Calculated properties

PBEsol predicts that ZrCrAlC [P-6m2, hexagonal] has a B_0 of 124 GPa.
PET-OMat-S (machine-learned potential) gives MnAl3 [P42/mnm, tetragonal] a B_0 of 98 GPa.